Calculated properties

With DFT-r2SCAN, we obtain for ScTa2(P2O7)3 [P2_1/c] a computed whole band gap of the insulating spin of 4.86 eV. With DFT-r2SCAN, we obtain for Ca4V2O9 [P-3c1] an electron density of states mass of 24 m_e, an effective density of conduction states at 300 K of 2.9e+21 per cm³, a distance to the next conduction band of 0.00 eV, a hole mass of 28 m_e, a hole density of states mass of 17 m_e and an effective density of valence states at 300 K of 1.7e+21 per cm³. Calculations on Zr4AgIn3 [I4/mmm] with DFT-r2SCAN yield a plasma frequency of 3.89 eV, a rms Fermi velocity of 3.82 ×10⁵ m/s, a resistivity times mean free path of 13.5 ×10⁻¹⁶ Ω m², a lowest plasma frequency of 2.78 eV, a highest plasma frequency of 4.33 eV and a resistivity times mean free path along best axis of 10.7 ×10⁻¹⁶ Ω m². With DFT-r2SCAN, we obtain for FeSn3 [I41/acd] a volume of 22.8 Å³ per atom. Calculations on Hf6NiP2 [P-62m] with DFT-r2SCAN yield a states at Fermi level with spin-orbit coupling of 0.64 per eV per atom and a cohesive energy with spin-orbit coupling of 6.10 eV/atom. With r2SCAN+rVV10, we obtain for In3SbS6 [P2_1/m] an electron mass (along b) of 0.33 m_e, an electron mass (at 2° from c) of 0.52 m_e and an electron mass (at 2° from the normal to the bc plane) of 1.5 m_e. Calculations on Sr2NiRh3 [R-3m] with DFT-r2SCAN yield a log moment slope with log volume of 11.0 and a hydrostatic bulk modulus of 105 GPa. Calculations on V3PdC [C2/m] with DFT-r2SCAN yield a field gradient Vzz (Pd) of 1.28 ×10²¹ V/m², a field gradient's asymmetry (Pd) of 0.73, a quadrupole coupling size (Pd) of 20.5 MHz, a highest NQR line (Pd) of 5.67 MHz, a field gradient Vzz (C) of 0.38 ×10²¹ V/m² and a field gradient's asymmetry (C) of 0.64. Calculations on RaSiAs2 [I-42d] with r2SCAN+rVV10 yield a nearest neighbours (Si–As) of 2.37 Å and a nearest neighbours (Ra–As) of 3.39 Å. With r2SCAN+rVV10, we obtain for Rb2SrI2Cl2 [I4/mmm] a formation energy of -2.19 eV per atom. Calculations on C14H16N2O3 [P-1] with r2SCAN+rVV10 yield a volume of 8.7 Å³ per atom. Calculations on Sc5MgGa3 [P63/mcm] with DFT-r2SCAN yield a mean Bader charge (Sc) of 1.28 e and a mean Bader charge (Ga) of -2.51 e. With DFT-r2SCAN, we obtain for K2Ti2O3Se2 [C2/m] a hole mass (along b) of 0.52 m_e, a hole mass (at 17° from the normal to the bc plane) of 4.9 m_e and a hole mass (at 17° from c) of 7.0 m_e. Calculations on LaZn12 [I4/mmm] with DFT-r2SCAN yield a states at the Fermi level of 0.21 per eV per atom. With DFT-r2SCAN, we obtain for BaAuGa2 [Cmcm] a resistivity times mean free path along worst axis of 26.6 ×10⁻¹⁶ Ω m². Calculations on the 193Ir Mössbauer effect in ZrIrAl [Pnma] with DFT-r2SCAN yield an isomer shift against Ir metal (Ir) of 1.80 mm/s. Calculations on VGeAs [P4/nmm] with DFT-r2SCAN yield a states at the Fermi level of 0.27 per eV per atom. Calculations on ZrNiIr [P6_3/mmc] with DFT-r2SCAN yield a field gradient Vzz (Zr) of 3.48 ×10²¹ V/m², a field gradient's asymmetry (Zr) of 0.00, a quadrupole coupling size (Zr) of 14.8 MHz, a highest NQR line (Zr) of 4.44 MHz, a field gradient Vzz (Ni) of 3.24 ×10²¹ V/m² and a field gradient's asymmetry (Ni) of 0.00. With r2SCAN+rVV10, we obtain for YSc2In3Se6 [C2/m] a bulk modulus of 46 GPa. Calculations on Li3Mg3In2 [R3m] with DFT-r2SCAN yield a nearest neighbours (Li–Li) of 2.86 Å, a nearest neighbours (Li–Mg) of 2.89 Å, a nearest neighbours (Li–In) of 2.93 Å and a nearest neighbours (Mg–In) of 2.93 Å. Calculations on TiFeNiSn [F-43m] with DFT-r2SCAN yield a mean Bader charge (Ti) of 1.29 e, a mean Bader charge (Fe) of -0.45 e, a mean Bader charge (Ni) of -0.70 e and a mean Bader charge (Sn) of -0.14 e. Calculations on SrGa4O7 [C2/c] with DFT-r2SCAN yield a hydrostatic bulk modulus of 101 GPa. Calculations on RbK3(TeO3)2 [P-3] with DFT-r2SCAN yield a field gradient Vzz (Rb) of -4.46 ×10²¹ V/m², a field gradient's asymmetry (Rb) of 0.00, a quadrupole coupling size (Rb) of 14.4 MHz, a highest NQR line (Rb) of 7.20 MHz, a field gradient Vzz (Te) of -38.8 ×10²¹ V/m² and a field gradient's asymmetry (Te) of 0.00. With r2SCAN+rVV10, we obtain for Cs2RbPaSe4 [P2/m] a hole mass (along b) of 0.94 m_e, a hole mass (at 15° from c) of 1.0 m_e and a hole mass (at 15° from the normal to the bc plane) of 1.7 m_e. With DFT-r2SCAN, we obtain for Cr3Se2S2 [C2/m] a mean Bader charge (Cr) of 1.27 e, a mean Bader charge (Se) of -0.82 e and a mean Bader charge (S) of -1.09 e. With DFT-r2SCAN, we obtain for RbO2H2F [P-42_1m] a mean Bader basin volume (Rb) of 26.3 Å³, a mean Bader basin volume (O) of 16.1 Å³, a mean Bader basin volume (H) of 1.4 Å³ and a mean Bader basin volume (F) of 17.1 Å³. With r2SCAN+rVV10, we obtain for AgCuSn2Se4 [Fmm2] a colour CIELAB (L*) of 65, a colour CIELAB (a*) of 0.00, a colour CIELAB (b*) of 7 and a colour CIELAB (C*) of 7. With DFT-HSE06, we obtain for MgMn3Br8 [R-3m] a computed band gap of 4.29 eV. With r2SCAN+rVV10, we obtain for C2H5ClN6PbS [P2_1/c] an electrons per atom (filled shells, Pb 6s) of 1.9, a band centre from the valence band top (filled shells, Pb 6s) of -6.28 eV, an electrons per atom (filled shells, Pb 6p) of 1.2, a band centre from the valence band top (filled shells, Pb 6p) of -3.32 eV, an electrons per atom (filled shells, C 2p) of 2.0 and a band centre from the valence band top (filled shells, C 2p) of -6.44 eV. Calculations on C5H7Cl2N5 [Pnma] with r2SCAN+rVV10 shifted to the HSE06 gap yield a refractive index at long wavelengths of 1.81, an electronic permittivity of 3.27, a refractive index at 589 nm of 1.86, a birefringence at long wavelengths of 0.367, a birefringence at 589 nm of 0.410 and a Abbe number of 21. Calculations on Ti2RhIr [Cmmm] with DFT-r2SCAN yield a nearest neighbours (Ti–Ir) of 2.69 Å and a nearest neighbours (Ti–Rh) of 2.69 Å. Calculations on picromerite (K2Mg(SO4)2·6H2O) with r2SCAN shifted to the HSE06 gap yield an onset of direct absorption at 1 per μm of 8.05 eV, a computed onset above band gap of 0.91 eV, an onset of direct absorption at 10 per μm of 9.16 eV, a direct absorption at 589 nm of 0.00 per μm and an efficiency of an ideal solar cell 0.5 μm thick by direct absorption of 0.0 %.